When a Ga atom (bonded to 4 O; 3.60 Å from the defect) at an O vacancy (charge 0; the missing O was bonded to 2 Ga and 1 Zn; nearest metals Ga at 1.6 Å, Ga at 1.8 Å, Zn at 2.5 Å, Zn at 3.0 Å and Zn at 3.4 Å) in amorphous ternary oxide containing gallium and zinc in a mole ratio of 1 to 5 is calculated with DFT-r2SCAN (remark: such values missed their lab check; a learned potential made the glass), the ⁷¹Ga quadrupolar coupling constant C_Q is -15.5 MHz and the electric field gradient asymmetry parameter is 0.36.

We ran RPBE on the (V$_{Al}$ + O$_{i}$) complex in hexagonal Al$_{5}$W (space group P6$_{3}$22, no. 182) (vacancy on the 2b Al site, in a hole beside the vacant site) (remark: not checked against measurements) and found that its formation energy relative to the most stable O site in the extreme Al-rich limit, where a native defect has zero formation energy is 1.50 eV, its formation energy relative to the most stable O site in the extreme W-rich limit, where a native defect has zero formation energy is 1.02 eV and its formation energy relative to the most stable O site, at the midpoint of the chemical potential range is 1.26 eV.